First-principles data

| Formula | Symmetry | Case | Method | Remark | Result | observed |
|---|---|---|---|---|---|---|
| As3Ca5(10-12) surface | P63/mcm | - | PET-MAD, on structures that it relaxed and DFT didn't | on (10−12), N next to Ca, H to As | MLIP energy of adjacent coadsorbed NH3 fragments (MLIP-relaxed structures) -1.08 eV | - |
| GaMgN21OP12 | P21/m | - | r2SCAN+rVV10 | - | calculated energy gap 2.3 eV | - |
| BiCaNaO6W | R3 | - | DFT (r2SCAN) | - | formation energy from the elements -2.3 eV atom⁻¹ | - |
| Ir6InSn2B3 | Pmma | - | DFT (r2SCAN) | - | net magnetic moment μ 0.0 Bohr magnetons per atom | - |
| BInN2 | I-42d | - | DFT (r2SCAN) | - | modulus of rigidity 125 GPa; modulus of elasticity 318 GPa | - |
| BiMg3N | P63/mmc | - | DFT (r2SCAN) | - | formation energy from the elements -0.6 eV atom⁻¹ | - |
| Ca4O12Sn3Ti | R3c | - | DFT (r2SCAN) | - | average volume per atom 12 Å³ per atom | - |
| Fe3Ga4(110) surface | C2/m | - | DFT (r2SCAN) | - | surface energy γ 1.5 J m⁻² | - |
| La2O4Ra(001) surface | Pnma | - | DFT (r2SCAN) | - | surface energy γ 0.7 J m⁻² | - |
| AsPd4Pt2Te11 | P-3m1 | - | DFT (r2SCAN) | - | theoretical density 8.58 g/cc; energy relative to competing phases 39 meV/atom; E_coh per atom 3.43 eV atom⁻¹; DOS at E_F 0.40 per eV per atom | - |
| Bi2Pd5 | I-42d | - | DFT (r2SCAN) | - | theoretical density 11.49 g/cc; energy relative to competing phases 211 meV/atom; E_coh per atom 3.63 eV atom⁻¹; DOS at E_F 0.47 per eV per atom | - |
| Bi2S3 | R-3m | - | DFT (r2SCAN) | - | theoretical density 6.25 g/cc; energy relative to competing phases 26 meV/atom; E_coh per atom 3.09 eV atom⁻¹ | Bi2S3 (Pnma): cohesive energy 2.89 eV per atom (heats of formation); Bi2S3 (bismuthinite, Pnma): density 6.808 g/cm³ (299 K, X-ray cell volume) |
| FNaO7Sr7(100) surface | P213 | - | DFT (PBEsol) | - | IP 3.6 eV | - |
| Mo25Re3 | Amm2 | - | DFT (r2SCAN) | - | theoretical density 11.28 g/cc; energy relative to competing phases 24 meV/atom; E_coh per atom 5.81 eV atom⁻¹; DOS at E_F 0.60 per eV per atom | - |
| GdO4U | I41/amd | - | DFT (r2SCAN) | - | theoretical density 9.83 g/cc; energy relative to competing phases 37 meV/atom; E_coh per atom 7.18 eV atom⁻¹ | - |
| Cu17S8 | P-1 | - | DFT (r2SCAN) | - | formation energy from the elements -0.1 eV atom⁻¹ | - |
| Be2GeP4Si | I-4 | - | hybrid DFT (HSE06) | - | N_v*K* for holes (HSE06) 1.9; HSE06 hole effective mass along the lightest direction 0.43 m_0; largest principal hole effective mass (HSE06) 0.48 m_0; HSE06 minimum direct VB1–VB2 splitting near the VBM 0.03 eV; assured hole complexity factor calculated with the HSE06 hybrid functional 1.9; assured valence-band density of states effective mass at the HSE06 level 0.68 m_0 | - |
| GaRbSe3 | Cc | - | r2SCAN+rVV10 | - | net magnetic moment μ 0.0 Bohr magnetons per atom | - |
| Cd20Li3SbSe24 | R3 | - | r2SCAN+rVV10 | - | average volume per atom 28 Å³ per atom | - |
| Mo2NdO8Rb | Pbcn | - | hybrid DFT (HSE06) | 4f levels left out | calculated direct gap E_g^dir 5.13 eV | - |
| Lu17Al15O48 | P-1 | - | hybrid DFT (HSE06) | - | calculated energy gap 7.4 eV | - |
| Al6Co8LuY9 | Pm | neutral missing Y atom | DFT (r2SCAN) | - | change in net magnetic moment per vacancy 0.29 μB | - |
| MgO2Sr | Pnma | - | hybrid DFT (HSE06) | - | calculated direct gap E_g^dir 4.69 eV | - |
| FN10Si6Y3 | P4bm | spin-unpolarized | DFT (r2SCAN) | - | average volume per atom 12 Å³ per atom | - |
| GdFeO3-type O3TiY | - | - | r2SCAN+U | - | modulus of rigidity 76 GPa; modulus of elasticity 202 GPa | - |
| Nb2AuB | Cmcm | - | DFT (r2SCAN) | - | net magnetic moment μ 0.0 Bohr magnetons per atom | - |
| AlFS(101) surface | P42/mmc | - | DFT (PBEsol) | - | IP 7.0 eV | - |
| ZnBe3Se4 | Amm2 | - | a search for surface states (r2SCAN+rVV10) | may differ on a face or cut of like energy | calculated total extent of surface states into the band gap 0.24 eV; calculated energy by which filled surface states extend into the bandgap 0.00 eV; calculated in-gap extent of unoccupied surface states below the bulk CBM 0.24 eV | - |
| CoSi4 | I4/mmm | - | DFT (r2SCAN) | - | average vacancy-set energy 1.40 eV | - |
| Li14MnN5 | Cmcm | - | DFT (r2SCAN) | - | average volume per atom 11 Å³ per atom | - |
| GaMgPt4(116) surface | I4/mmm | - | DFT (r2SCAN) | - | WF 4.9 eV | - |
| HgBe3Te4 | P63mc | (21-30) surface | DFT (r2SCAN) | - | surface energy γ 0.2 J m⁻² | - |